First-principles data

Task: estimate the PET-OMat-S (machine-learned potential) result for the (11-20) facet of rhombohedral PbSnSe2 (space group R-3m, rhombohedral) (8.5 Å film).
Answer: surface energy γ 0.19 J/m2

Q: What does r2SCAN give for the (001) facet of rock-salt SnTe (space group Fm-3m, cubic) (15.7 Å film) (remark: doubtful: the k-points may have missed a band edge, or a crossing of bands)?
A: The ionization energy is 4.23 eV.

Task: estimate the LDA result for a two-dimensional (2D) nanosheet of Pt2Se3Te (remark: doubtful).
Answer: WF 4.84 eV

Q: What does r²SCAN+D3(BJ) give for trigonal Sn2GeSe6 (space group P-31m, trigonal)?
A: The enthalpy of formation is -0.34 eV atom⁻¹.